r2SCAN run on monoclinic Pt4Ni3Ga (C2/m, No. 12), neutral V_Ga, 32-atom cell, from the pure elements (remark: doubtful: it includes the strain energy of another functional's geometry) finished: formation energy E_f = 2.32 eV
r2SCAN run on cubic Cr4SnSe8 (F-43m, No. 216), neutral Sn_Se (3-fold site), 26-atom cell, from the pure elements finished: formation energy E_f = 2.80 eV